At the r²SCAN level, an O atom (bonded to 3 In and 1 Zn; 2.70 Å from the defect) at an O vacancy holding one H (charge -1; as H on metal; the missing O was bonded to 4 In; nearest metals In at 1.9 Å, In at 2.0 Å, In at 2.5 Å, In at 2.7 Å and Ga at 3.6 Å) in amorphous InGaZnO4 of low density (5.53 g/cm³) (remark: not checked against measurements; a learned potential made the glass; metals trap two of the electrons, and in HSE06 such forms are almost never as stable as charge +1; includes a lasting rearrangement of the glass; without the cell's charged background, about 0.2 eV higher per unit of positive charge; with the core hole its sign may differ) shows an O 1s binding energy shift without final-state effects, relative to the O average in the defect-free film of -0.18 eV and an O 1s binding energy shift in the initial-state approximation, relative to the same atom without the defect of -0.18 eV.